DFT results

| crystal | space group | case | functional | result |
|---|---|---|---|---|
| CaBi2TiO6 | R3 | under an applied pressure of 16 GPa | SevenNet-l3i5 (machine-learned potential) | atomic volume 12.5 Å3/atom |
| ordered RbCdP0.5As0.5 | P3m1 | - | PBEsol | mass density 4.157 g/cm^3; average nearest-neighbor distance 2.874 angstrom; a-axis length 4.459 angstrom; c-axis lattice parameter 11.64 angstrom; ⟨dNN⟩ (Cd site, 3-fold coordination) 2.590 angstrom |
| Au4Cu3In | I4/mmm | +1.6% uniaxial deformation along [100] | r2SCAN | c-axis lattice parameter 14.19 angstrom; mass density 14.40 g/cm^3; average nearest-neighbor distance 2.708 angstrom; min. In–1NN distance 2.838 angstrom; longest In bond length in the first coordination shell 2.980 angstrom; ⟨ε⊥⟩ -0.742 % |
| InAlSe3 | Cmc21 | (010)-plane biaxial strain: +3% | HSE06+D3 | atomic volume 26.8 Å3/atom |